{"compound": "NbNi7", "space_group": "P-6m2", "method": "GAM", "average volume per atom [A^3/atom]": 12}
{"compound": "CdSc2Zr", "space_group": "P4/mmm", "method": "DFT-PBEsol", "average volume per atom [A^3/atom]": 22}
{"compound": "Rb4Te3Se", "space_group": "Pm", "system": "-3% biaxial strain in the (001) plane", "method": "DFT (r2SCAN)", "average volume per atom [A^3/atom]": 37}
{"compound": "BaTiSe3", "space_group": "P3m1", "method": "MS2", "average volume per atom [A^3/atom]": 27}
{"compound": "HfTaNbWC4", "space_group": "Cm", "system": "-0.5% uniaxial strain along [001]", "method": "DFT-PBEsol", "average volume per atom [A^3/atom]": 11}
{"compound": "Au2InGaTe4", "space_group": "I-42m", "method": "PET-OMat-S (machine-learned potential)", "average volume per atom [A^3/atom]": 33}
{"compound": "BeCdZn2TeSe3", "space_group": "Pm", "method": "hybrid DFT (HSE06)", "average volume per atom [A^3/atom]": 24}
{"compound": "NaB6C", "space_group": "Amm2", "method": "DFT (r2SCAN)", "average volume per atom [A^3/atom]": 8}
{"compound": "Mo3Rh2Cu3", "space_group": "R32", "method": "MACE-MPA-0 (machine-learned potential)", "average volume per atom [A^3/atom]": 14}
{"compound": "LiMgSeH", "space_group": "R-3m", "method": "hybrid DFT (HSE06)", "average volume per atom [A^3/atom]": 18}
{"compound": "HfCuGa2", "space_group": "Cmcm", "method": "hybrid DFT (HSE06)", "average volume per atom [A^3/atom]": 16}
{"compound": "ScZr4In", "space_group": "Cmmm", "method": "DFT (r2SCAN)", "average volume per atom [A^3/atom]": 23}